Computed values

Formula & Symmetry & Functional & Shallow-donor binding energy in the hydrogenic effective-mass approximation [meV] & Donor Bohr radius [Å] & Effective static dielectric constant seen by a point charge \\
\hline
Cd3TeSe2 & Cmc21 & r2SCAN+rVV10 & 13.6 & 53.2 & 9.9 \\